First-principles data

When intermetallic HfRhCu<sub>2</sub> (No. 139) is calculated with r2SCAN meta-GGA, the elastic tensor component C<sub>11</sub> is 256 GPa, the elastic tensor component C<sub>12</sub> is 177 GPa, the elastic tensor component C<sub>13</sub> is 136 GPa, the elastic tensor component C<sub>33</sub> is 227 GPa, the elastic tensor component C<sub>44</sub> is 98.4 GPa and the elastic tensor component C<sub>66</sub> is 37.5 GPa. We ran r2SCAN+rVV10 on InSnSbSe (No. 160) and found that its elastic tensor component C<sub>11</sub> is 75.0 GPa, its elastic tensor component C<sub>12</sub> is 49.9 GPa, its elastic tensor component C<sub>13</sub> is 12.1 GPa, its elastic tensor component C<sub>33</sub> is 42.0 GPa, its elastic tensor component C<sub>44</sub> is 22.5 GPa and its elastic tensor component C<sub>14</sub> is -11.5 GPa. We ran r2SCAN+U on TaCoSr<sub>2</sub>O<sub>6</sub> (Fm-3m) and found that its elastic tensor component C<sub>11</sub> is 372 GPa, its elastic tensor component C<sub>12</sub> is 100 GPa and its elastic tensor component C<sub>44</sub> is 113 GPa. When Gd<sub>5</sub>O<sub>4</sub>(SeO<sub>3</sub>)<sub>2</sub>Br<sub>3</sub> (No. 12) is calculated with r2SCAN meta-GGA, the elastic tensor component C<sub>46</sub> is -6.3 GPa. When intermetallic LaMnZn<sub>11</sub> (No. 12) is calculated with r2SCAN meta-GGA, the elastic tensor component C<sub>44</sub> is 81.3 GPa, the elastic tensor component C<sub>55</sub> is 53.8 GPa, the elastic tensor component C<sub>66</sub> is 48.1 GPa, the elastic tensor component C<sub>15</sub> is 0.3 GPa, the elastic tensor component C<sub>25</sub> is 2.5 GPa and the elastic tensor component C<sub>35</sub> is -5.3 GPa. When calcium zinc fluoride (CaZnF<sub>4</sub>) (No. 36) is calculated with r2SCAN meta-GGA, the elastic tensor component C<sub>11</sub> is 165 GPa, the elastic tensor component C<sub>12</sub> is 51.8 GPa, the elastic tensor component C<sub>13</sub> is 64.2 GPa, the elastic tensor component C<sub>22</sub> is 92.4 GPa, the elastic tensor component C<sub>23</sub> is 52.2 GPa and the elastic tensor component C<sub>33</sub> is 104 GPa. When BaSr2F7 (C2/m) is calculated with r2SCAN meta-GGA, the elastic tensor component C<sub>46</sub> is 2.8 GPa. When intermetallic ScMgZrAg (No. 99) is calculated with r2SCAN meta-GGA, the elastic tensor component C<sub>11</sub> is 122 GPa, the elastic tensor component C<sub>12</sub> is 32.4 GPa, the elastic tensor component C<sub>13</sub> is 55.5 GPa, the elastic tensor component C<sub>33</sub> is 102 GPa, the elastic tensor component C<sub>44</sub> is 47.8 GPa and the elastic tensor component C<sub>66</sub> is 19.3 GPa. When BaNd2NiO5 (Immm) is calculated with r2SCAN+U, the elastic tensor component C<sub>11</sub> is 257 GPa, the elastic tensor component C<sub>12</sub> is 59.0 GPa, the elastic tensor component C<sub>13</sub> is 100 GPa, the elastic tensor component C<sub>22</sub> is 240 GPa, the elastic tensor component C<sub>23</sub> is 68.5 GPa and the elastic tensor component C<sub>33</sub> is 235 GPa. We ran r2SCAN meta-GGA on Ti<sub>7</sub>SiN<sub>8</sub> (No. 225) and found that its elastic tensor component C<sub>11</sub> is 601 GPa, its elastic tensor component C<sub>12</sub> is 135 GPa and its elastic tensor component C<sub>44</sub> is 147 GPa. When K<sub>3</sub>SbO<sub>4</sub> (No. 13) is calculated with r2SCAN meta-GGA, the elastic tensor component C<sub>11</sub> is 116 GPa, the elastic tensor component C<sub>12</sub> is 15.2 GPa, the elastic tensor component C<sub>13</sub> is 38.3 GPa, the elastic tensor component C<sub>22</sub> is 99.5 GPa, the elastic tensor component C<sub>23</sub> is 35.9 GPa and the elastic tensor component C<sub>33</sub> is 113 GPa. When C8H3BrO4Zn (P21/c) is calculated with r2SCAN+rVV10, the elastic tensor component C<sub>44</sub> is 22.2 GPa, the elastic tensor component C<sub>55</sub> is 5.9 GPa, the elastic tensor component C<sub>66</sub> is 13.8 GPa, the elastic tensor component C<sub>15</sub> is 2.4 GPa, the elastic tensor component C<sub>25</sub> is -4.0 GPa and the elastic tensor component C<sub>35</sub> is 3.2 GPa. We ran r2SCAN+rVV10 on scandium telluride (Sc<sub>2</sub>Te<sub>3</sub>) (No. 148) and found that its elastic tensor component C<sub>11</sub> is 77.7 GPa, its elastic tensor component C<sub>12</sub> is 22.0 GPa, its elastic tensor component C<sub>13</sub> is 25.8 GPa, its elastic tensor component C<sub>33</sub> is 75.0 GPa, its elastic tensor component C<sub>44</sub> is 30.7 GPa and its elastic tensor component C<sub>14</sub> is -0.8 GPa. We ran r2SCAN meta-GGA on intermetallic LaRh<sub>2</sub>Ga<sub>2</sub> (No. 129) and found that its elastic tensor component C<sub>11</sub> is 173 GPa, its elastic tensor component C<sub>12</sub> is 96.0 GPa, its elastic tensor component C<sub>13</sub> is 104 GPa, its elastic tensor component C<sub>33</sub> is 176 GPa, its elastic tensor component C<sub>44</sub> is 28.7 GPa and its elastic tensor component C<sub>66</sub> is 32.1 GPa. When intermetallic TaIrGa (No. 187) is calculated with r2SCAN meta-GGA, the elastic tensor component C<sub>11</sub> is 447 GPa, the elastic tensor component C<sub>12</sub> is 221 GPa, the elastic tensor component C<sub>13</sub> is 97.4 GPa, the elastic tensor component C<sub>33</sub> is 485 GPa and the elastic tensor component C<sub>44</sub> is 79.1 GPa. We ran r2SCAN meta-GGA on Sr2ZnAsN (P21/m) and found that its elastic tensor component C<sub>46</sub> is 3.8 GPa. We ran r2SCAN meta-GGA on CuMgPdO4 (Imma) and found that its elastic tensor component C<sub>11</sub> is 249 GPa, its elastic tensor component C<sub>12</sub> is 89.4 GPa, its elastic tensor component C<sub>13</sub> is 128 GPa, its elastic tensor component C<sub>22</sub> is 275 GPa, its elastic tensor component C<sub>23</sub> is 131 GPa and its elastic tensor component C<sub>33</sub> is 195 GPa. We ran r2SCAN meta-GGA on intermetallic NbVCo (No. 38) and found that its elastic tensor component C<sub>11</sub> is 336 GPa, its elastic tensor component C<sub>12</sub> is 139 GPa, its elastic tensor component C<sub>13</sub> is 144 GPa, its elastic tensor component C<sub>22</sub> is 288 GPa, its elastic tensor component C<sub>23</sub> is 143 GPa and its elastic tensor component C<sub>33</sub> is 286 GPa. We ran r2SCAN+rVV10 on La<sub>4</sub>PSeS<sub>2</sub> (No. 10) and found that its elastic tensor component C<sub>44</sub> is 66.5 GPa, its elastic tensor component C<sub>55</sub> is 66.2 GPa, its elastic tensor component C<sub>66</sub> is 47.0 GPa, its elastic tensor component C<sub>15</sub> is -27.6 GPa, its elastic tensor component C<sub>25</sub> is 27.3 GPa and its elastic tensor component C<sub>35</sub> is 0.2 GPa. When Nb<sub>2</sub>PtSe<sub>4</sub>S<sub>2</sub> (No. 12) is calculated with r2SCAN+rVV10, the elastic tensor component C<sub>44</sub> is 20.6 GPa, the elastic tensor component C<sub>55</sub> is 18.3 GPa, the elastic tensor component C<sub>66</sub> is 10.3 GPa, the elastic tensor component C<sub>15</sub> is 2.2 GPa, the elastic tensor component C<sub>25</sub> is 4.2 GPa and the elastic tensor component C<sub>35</sub> is 22.5 GPa. We ran r2SCAN meta-GGA on zirconium ruthenium indium silicide (Zr<sub>2</sub>Ru<sub>5</sub>InSi<sub>2</sub>) (No. 127) and found that its elastic tensor component C<sub>11</sub> is 320 GPa, its elastic tensor component C<sub>12</sub> is 140 GPa, its elastic tensor component C<sub>13</sub> is 158 GPa, its elastic tensor component C<sub>33</sub> is 334 GPa, its elastic tensor component C<sub>44</sub> is 115 GPa and its elastic tensor component C<sub>66</sub> is 125 GPa. When intermetallic W<sub>4</sub>Mo<sub>4</sub>Cr (No. 69) is calculated with r2SCAN meta-GGA, the elastic tensor component C<sub>44</sub> is 124 GPa, the elastic tensor component C<sub>55</sub> is 166 GPa and the elastic tensor component C<sub>66</sub> is 123 GPa. When RuRhPdPt (P4mm) is calculated with r2SCAN meta-GGA, the elastic tensor component C<sub>11</sub> is 484 GPa, the elastic tensor component C<sub>12</sub> is 127 GPa, the elastic tensor component C<sub>13</sub> is 186 GPa, the elastic tensor component C<sub>33</sub> is 374 GPa, the elastic tensor component C<sub>44</sub> is 126 GPa and the elastic tensor component C<sub>66</sub> is 104 GPa. When manganese titanium sulfide (Mn<sub>3</sub>TiS<sub>6</sub>) (No. 146) is calculated with r2SCAN meta-GGA, the elastic tensor component C<sub>11</sub> is 132 GPa, the elastic tensor component C<sub>12</sub> is 64.9 GPa, the elastic tensor component C<sub>13</sub> is 59.8 GPa, the elastic tensor component C<sub>33</sub> is 129 GPa, the elastic tensor component C<sub>44</sub> is 31.5 GPa and the elastic tensor component C<sub>14</sub> is -2.9 GPa. When Ba<sub>2</sub>Cr<sub>3</sub>As<sub>2</sub>O<sub>2</sub> (No. 139) is calculated with r2SCAN meta-GGA, the elastic tensor component C<sub>11</sub> is 142 GPa, the elastic tensor component C<sub>12</sub> is 54.0 GPa, the elastic tensor component C<sub>13</sub> is 50.5 GPa, the elastic tensor component C<sub>33</sub> is 86.6 GPa, the elastic tensor component C<sub>44</sub> is 52.5 GPa and the elastic tensor component C<sub>66</sub> is 58.5 GPa. We ran r2SCAN+rVV10 on C<sub>24</sub>H<sub>20</sub>N<sub>2</sub>O<sub>12</sub> (No. 2) and found that its elastic tensor component C<sub>11</sub> is 20.0 GPa, its elastic tensor component C<sub>12</sub> is 13.0 GPa, its elastic tensor component C<sub>13</sub> is 16.0 GPa, its elastic tensor component C<sub>22</sub> is 137 GPa, its elastic tensor component C<sub>23</sub> is 20.6 GPa and its elastic tensor component C<sub>33</sub> is 28.7 GPa. When strontium calcium tin sulfide (SrCa<sub>2</sub>SnS<sub>4</sub>) (No. 10) is calculated with r2SCAN+rVV10, the elastic tensor component C<sub>11</sub> is 103 GPa, the elastic tensor component C<sub>12</sub> is 31.4 GPa, the elastic tensor component C<sub>13</sub> is 44.3 GPa, the elastic tensor component C<sub>22</sub> is 106 GPa, the elastic tensor component C<sub>23</sub> is 41.9 GPa and the elastic tensor component C<sub>33</sub> is 99.1 GPa. We ran r2SCAN+U on magnesium iron oxide (Mg<sub>2</sub>FeO<sub>4</sub>) (No. 65) and found that its elastic tensor component C<sub>11</sub> is 216 GPa, its elastic tensor component C<sub>12</sub> is 83.0 GPa, its elastic tensor component C<sub>13</sub> is 44.9 GPa, its elastic tensor component C<sub>22</sub> is 275 GPa, its elastic tensor component C<sub>23</sub> is 68.4 GPa and its elastic tensor component C<sub>33</sub> is 354 GPa. When calcium gallium oxide (CaGa<sub>4</sub>O<sub>7</sub>) (No. 15) is calculated with r2SCAN meta-GGA, the elastic tensor component C<sub>44</sub> is 43.2 GPa, the elastic tensor component C<sub>55</sub> is 38.7 GPa, the elastic tensor component C<sub>66</sub> is 21.7 GPa, the elastic tensor component C<sub>15</sub> is 10.1 GPa, the elastic tensor component C<sub>25</sub> is -1.0 GPa and the elastic tensor component C<sub>35</sub> is -8.5 GPa. When AgGaP2Se6 (P-31c) is calculated with r2SCAN+rVV10, the elastic tensor component C<sub>11</sub> is 96.3 GPa, the elastic tensor component C<sub>12</sub> is 38.7 GPa, the elastic tensor component C<sub>13</sub> is 8.3 GPa, the elastic tensor component C<sub>33</sub> is 31.8 GPa, the elastic tensor component C<sub>44</sub> is 8.0 GPa and the elastic tensor component C<sub>15</sub> is -2.1 GPa. We ran r2SCAN+rVV10 on C<sub>10</sub>H<sub>7</sub>N<sub>5</sub>O<sub>2</sub> (No. 9) and found that its elastic tensor component C<sub>46</sub> is 5.3 GPa. We ran r2SCAN meta-GGA on YAg7F12 (P-1) and found that its elastic tensor component C<sub>45</sub> is -3.9 GPa, its elastic tensor component C<sub>46</sub> is -2.8 GPa and its elastic tensor component C<sub>56</sub> is -1.3 GPa.